DFT results

formula & symmetry & case & theory & DOS within ~0.4 eV of E_F [states/eV per atom] & ΔE vs. the undeformed cell [meV atom⁻¹] & mean biaxial stress (tension positive) [GPa] \\
\hline
Au3In5Sn3Sb & Amm2 & +1.5% biaxial strain in the (001) plane, other dimensions held & PBEsol & 0.445 & 4.493 & 1.843 \\